Calculated properties

According to DD-PBE0 on HSE06 geometries, C on O's site next to Nb on Hf's site in monoclinic HfO2 (P21/c) (charge 0, spin 1/2, on the O site with 4 Hf at a mean 2.20 Å, about C1 symmetry, nucleus: Nb with 6 O at 1.95 to 2.30 Å and 1 C at 2.00 Å, part of the defect, 2.0 Å from the atom with the most spin) (remark: transition-metal guests' couplings missed their lab check; this charge is never the stable one) has a ⁹³Nb Fermi contact hyperfine coupling a_iso of -35.3 MHz and a dipolar ⁹³Nb hyperfine coupling T (A∥ = A_iso + 2T) of 5.81 MHz.